Simulation summary

initially bare Si(100), with buckled dimers (p(2×2)), then modified (added Br: 13.5 per nm²), recoil ejection of Br from the surface, kick along the outward normal to the Br atom, which has 1 Br-Si bond to the surface and is outermost, 1.18 nm² cell at 0 K, one trajectory after a recoil of 5.369 eV by r2SCAN molecular dynamics -> height of the Br atom above its initial position at 15.6 fs 0.54 Å, height of the Br atom above its initial position at 33.2 fs 1.07 Å, height of the Br atom above its initial position at 50.58 fs 1.51 Å, height of the Br atom above its initial position at 78.3 fs 2.06 Å, height of the Br atom above its initial position at 110.1 fs 2.52 Å, height of the Br atom above its initial position at 157.79 fs 3.02 Å
initially clean Ge(100)-p(2×2) (asymmetric dimers) with 1.6 Br/nm² added, recoil ejection of Br from the surface, outermost Br coordinated to 1 Ge of the surface, one run after a 3.845 eV kick straight out along the normal, lateral cell area 1.28 nm², 0 K by r2SCAN molecular dynamics -> height of the Br atom above its initial position at 17.36 fs 0.51 Å, height of the Br atom above its initial position at 38.43 fs 1.04 Å, height of the Br atom above its initial position at 64.27 fs 1.57 Å, height of the Br atom above its initial position at 91.04 fs 2.00 Å, height of the Br atom above its initial position at 133.04 fs 2.55 Å